compound & symmetry & case & method & remark & result \\
\hline
NiPtRhOs & Pmmm & +2.4% equibiaxial strain in (010) & r2SCAN meta-GGA & - & electronic DOS in a window of about ±0.2 eV centered on the Fermi energy 1.479 states/eV per atom; ⟨vF⟩ 2.996 10⁵ m/s; E(ε) − E(0) 20.53 meV atom⁻¹; average in-plane normal stress (+ tensile, − compressive) 9.605 GPa \\
Ga3Sn5 & Pmmm & - & DFT (PBEsol) & doubtful: it relaxed to a cell whose proportions differ from the given one's by over 8% & electronic DOS in a window of about ±0.2 eV centered on the Fermi energy 0.428 states/eV per atom \\